antifluorite Ir2P
functional: DFT (r2SCAN)
computed band gap: 0.00 eV

tetragonal KCo2S2 in I4/mmm, double counting: fixed, kelvin: 600
functional: PBEsol+DMFT at 600 K with a fixed double counting
magnetic ions' share of the states at the poorer edge of the gap by DMFT, taken as 0 if there is no gap or a wide band sets it: 0.0 %
mean lasting moment of the Co atoms by DMFT: 1.4 μB

tetragonal HoBiSe in P4/nmm
functional: DFT (r2SCAN)
density: 9.39 g/cm³
energy above competing phases: 106 meV/atom
states at Fermi level: 0.07 per eV per atom

cubic Nb3Ni in Pm-3n
functional: DFT (r2SCAN)
magnetic moment: 0.00 μB/atom

cubic CsRbNb2Cl6 in Fm-3m
functional: r2SCAN+rVV10
formation energy: -1.69 eV/atom

KNbSe2 in P63/mmc
functional: HSEsol
computed band gap: 1.20 eV

cubic Cs2LiAlF6 in Fm-3m
functional: DFT (r2SCAN)
density: 4.50 g/cm³
energy above competing phases: 77 meV/atom
cohesive energy: 4.56 eV/atom

trigonal NaAlO2 in P3121
functional: DFT (r2SCAN)
shear modulus: 55.3 GPa
Young's modulus: 135 GPa

rhombohedral Ni2MnReO6 in R3
functional: DFT (r2SCAN)
formation energy: -1.54 eV/atom

Fe3NiAs2 in P4mm
functional: DFT (r2SCAN)
volume: 13.3 Å³/atom

monoclinic CaIrNbO6 in P21
functional: r2SCAN+rVV10
density: 6.27 g/cm³
energy above competing phases: 87 meV/atom
cohesive energy: 5.97 eV/atom
states at Fermi level: 0.26 per eV per atom

Y4Cu3O4Se4 in P-42m
functional: DFT-PBE
magnetic moment: 0.00 μB/atom

orthorhombic Mn3Co6Ge2Si in Immm
functional: DFT (r2SCAN)
volume: 11.3 Å³/atom

ZrAuAl in P-6m2
functional: DFT (r2SCAN)
shear modulus: 75.2 GPa
Young's modulus: 190 GPa

hexagonal RbMg(CO3)F in P-62m
functional: DD-r2SCANH with spin-orbit coupling
excess of the least direct gap over the band gap by DD-r2SCANH: 0.02 eV

rhombohedral LiMnH3 in R3c
functional: DFT (r2SCAN)
density: 2.46 g/cm³
energy above competing phases: 50 meV/atom
cohesive energy: 2.54 eV/atom